Computed values

BeTe [F-43m], -1.5% uniaxial strain along [110] / HSE06 / computed smallest direct gap: 4.296 eV / strain energy per atom: 1.863 meV atom⁻¹ / σ_uniaxial (tensile > 0): -1.733 GPa; vs lab value: unstrained BeTe (F-43m): smallest direct gap = 4.1 eV (298 K)
Cs₂F₅OTa [I4mm, tetragonal] / DD-RSH-CAM+SOC / computed smallest direct gap: 10.46 eV
Ag₂Al₃LiO₆ [C2/m, monoclinic] / HSE06 / computed smallest direct gap: 3.398 eV
BeHg₃S₄ [I-42m, tetragonal] / PBEsol / computed smallest direct gap: 0.434 eV
BrCsF₂Sn [Cm, monoclinic], ε = +1.5% along [010], all other strain components zero / HSE06 / computed smallest direct gap: 3.846 eV
BaS₅Sr₄ [I4/mmm, tetragonal] / DD-RSH-CAM / computed smallest direct gap: 4.114 eV
yttrium niobate [P2/c, monoclinic] / CAM-B3LYP / computed smallest direct gap: 8.567 eV; vs lab value: YNbO4 (C2/c): band gap = 4.1 eV
Ba₂ClP [R-3m, rhombohedral] / PBE0@PBE / computed smallest direct gap: 2.525 eV
MgS₆Zn₅ [P3m1, trigonal] / SCAN+rVV10 (remark: doubtful: the cell isn't fully relaxed) / computed smallest direct gap: 2.787 eV
BiMoN3 [Cmcm], -3% biaxial strain in the (001) plane, other dimensions held / TASK / computed smallest direct gap: 1.685 eV
Sc4C3 [I-43d] / HSE06 / computed smallest direct gap: 1.018 eV
BaMgSe₂ [Cmcm, orthorhombic] / AM05 / computed smallest direct gap: 2.343 eV
GeSi₉ [Imm2, orthorhombic] / LAK / computed smallest direct gap: 1.364 eV
rutile titanium dioxide / TASK / computed smallest direct gap: 2.611 eV; vs lab value: smallest direct gap = 3.2 eV (rutile)
aluminum monotelluride [R-3m, rhombohedral], +1.5% equibiaxial strain in (0001) / r2SCANh / computed smallest direct gap: 2.072 eV
AgAsSe₄Zn [I-4, tetragonal] / PBEsol / computed smallest direct gap: 0.582 eV
Al₂B₃N₄P [Imm2, orthorhombic] / HSE06 / computed smallest direct gap: 1.998 eV
BrCaCsI₃K [Imm2, orthorhombic] / HSE06 / computed smallest direct gap: 4.823 eV
Se₂Te [C2, monoclinic], uniaxial strain ε = -3% along [010] / optB88-vdW (remark: doubtful: it relaxed to a cell whose proportions differ from the given one's by over 8%) / computed smallest direct gap: 0.309 eV
As₂Ba₃N₈O₆P₄ [P-1, triclinic] / PBEsol / computed smallest direct gap: 3.617 eV
AlPSi [P3m1, trigonal], uniaxial strain ε = -1.5% along [0001] / HSE06 / computed smallest direct gap: 2.595 eV
Ca2BN2Br [R-3m], on the lattice of Ca2BN2Cl / MS-B86bl / computed smallest direct gap: 3.730 eV
Pb₄S₂SeTe [I-4m2, tetragonal], at 1.5 GPa / HSE06 / computed smallest direct gap: 0.455 eV
Al₃InO₈Zn₂ [R-3m, rhombohedral] / HSE06 / computed smallest direct gap: 4.756 eV
AuCsRbSb [P2₁/m, monoclinic], cell parameters taken from CsRbAgSb / HSE06 / computed smallest direct gap: 1.539 eV
Sr2F2ClBr [P4mm], on the lattice of Ba2F2ClBr / M11 / computed smallest direct gap: 11.01 eV
MgZrTiO5 [Cmc21] / HSE06 / computed smallest direct gap: 5.101 eV
Ag₄CsKRb₂S₄ [C2/m, monoclinic] / GW (G0W0@r2SCAN) / computed smallest direct gap: 1.280 eV
Ba4Hf3O10 [I4/mmm], at 2 GPa / HSE06 / computed smallest direct gap: 5.305 eV
BaMgOPo [P6₃mc, hexagonal], +2% equibiaxial strain in (0001) / LDA / computed smallest direct gap: 1.906 eV
magnesium metasilicate [R32, rhombohedral], at 2 GPa / BLYP / computed smallest direct gap: 5.744 eV; vs lab value: MgSiO3 (enstatite, Pbca) at ambient pressure: band gap = 8.8 eV (300 K, normal-incidence specular reflectance)
Al₂As₃B [P3m1, trigonal], +3% equibiaxial strain in (0001) / PBEsol+D3 / computed smallest direct gap: 0.254 eV